Computed values

## amorphous InGaZnO4, O atom (neighbours Zn at 1.94 Å (which has 4 O), Zn at 1.95 Å (4 O), In at 2.11 Å (5 O), Zn at 2.33 Å (5 O)), defect-free, quenched sample 1
r2SCAN results
remark: not checked against measurements; a learned potential made the glass
initial-state O 1s binding-energy shift (relative to its element's mean in the defect-free film): 0.21 eV

## AlCl3 on amorphous Al2O3 bearing 7.2 nm⁻² F, coverage 0.90 per nm², intact
HSE06-D3//r2SCAN+rVV10 results
remark: not checked against measurements; one small patch, and a learned potential made the glass; the surface is metastable, as it has a lower form; a bond of the surface opens
adsorption energy (against half a free Al2Cl6 molecule): -1.33 eV

## the gas-phase reaction Hf(N(CH3)2)4 → Hf(N(CH3)2)3(CH3N) + CH3
RPBE//PBE0-D3(BJ) results
remark: not checked against measurements
reaction enthalpy at 298 K: 280.4 kJ/mol

## the gas-phase oxidative addition Ru(tmm)(CO)2 + HI → RuH(tmm)I(CO)2, tmm: trimethylenemethane
transition-state theory with Eckart tunneling on r2SCAN-D4//ωB97X-D3(BJ) results
remark: the same calculation in ωB97M-V missed its lab check on rates; in ωB97M-V at 300 °C it's limited by the product's own Gibbs energy, so only an upper bound; a species has a lower, rearranged form; needs a change of spin, so may be far slower; overstated, as the saddle lies below the reactants; may be far slower at low pressure; a species is a high-lying triplet, not what would really form
log10 of the rate constant in cm³ molecule⁻¹ s⁻¹ (100 °C, singlet path, high-pressure limit): -14.4
log10 of the rate constant in cm³ molecule⁻¹ s⁻¹ (200 °C, singlet path, high-pressure limit): -13.8
log10 of the rate constant in cm³ molecule⁻¹ s⁻¹ (300 °C, singlet path, high-pressure limit): -13.4
log10 of the rate constant in cm³ molecule⁻¹ s⁻¹ (400 °C, singlet path, high-pressure limit): -13.1